{"formula": "NiAl (nickel monoaluminide)", "sg": "No. 221", "case": "strained along the (111) plane normal, no lateral cell relaxation", "xc": "r2SCAN", "interatomic distance of the most elongated Ni-Al neighbor pair at 0% strain in tension [Å]": 2.477, "interatomic distance of the most elongated Ni-Al neighbor pair at 1.2% strain in tension [Å]": 2.507, "interatomic distance of the most elongated Ni-Al neighbor pair at 3% strain in tension [Å]": 2.552, "interatomic distance of the most elongated Ni-Al neighbor pair at 6% strain in tension [Å]": 2.626, "interatomic distance of the most elongated Ni-Al neighbor pair at 9% strain in tension [Å]": 2.700, "interatomic distance of the most elongated Ni-Al neighbor pair at 12% strain in tension [Å]": 2.774}